DFT results

hexagonal gallium nitride, germanium-vacancy pair (Ge_Ga–V_Ga), charge 0, spin 1, about C1 symmetry, nucleus: Ga with 4 N at 1.93 to 1.96 Å, 3.33 Å from the atom with the most spin by HSE06 hybrid DFT → ⁶⁹Ga quadrupolar coupling constant C_Q 11.5 MHz, quadrupole asymmetry parameter 0.09, spin-up minus spin-down electron count in the atom's Voronoi cell -0.004 electrons, s-projected spin magnetization within the atom's PAW sphere -0.006 electrons, l = 1 component of the spin population in the atom's PAW sphere -0.011 electrons, d contribution to the site's PAW-sphere spin magnetisation 0.009 electrons
beta-gallium oxide, nitrogen substitutional on oxygen, charge +2, spin 1/2, on the O site with 3 Ga at a mean 1.91 Å, about C1 symmetry, nucleus: Ga with 5 O at 1.90 to 2.00 Å, 2.98 Å from the atom with the most spin by PBEsol on HSE06 geometries → ⁶⁹Ga quadrupolar coupling constant C_Q 27.5 MHz, spin-up minus spin-down electron count in the atom's Voronoi cell 0.009 electrons
low quartz (silica), gallium-nitrogen pair (Ga_Si–N_O), charge +1, spin 1/2, about C1 symmetry, nucleus: Ga with 3 O at 1.74 to 2.06 Å and 1 N at 1.95 Å, part of the defect, 1.95 Å from the atom with the most spin by PBEsol on HSE06 geometries → ⁶⁹Ga quadrupolar coupling constant C_Q -55.6 MHz, spin-up minus spin-down electron count in the atom's Voronoi cell -0.003 electrons
IGZO (space group No. 10), indium-site vacancy, Ga and Zn ordered in rows, charge -2, spin 1/2, on the In site with 6 O at a mean 2.19 Å, about Cs symmetry, nucleus: Ga with 5 O at 1.86 to 2.21 Å, 4.62 Å from the atom with the most spin, mean of 2 alike by DD-PBE0 on HSE06 geometries → ⁶⁹Ga quadrupolar coupling constant C_Q -10.7 MHz, spin-up minus spin-down electron count in the atom's Voronoi cell 0.000 electrons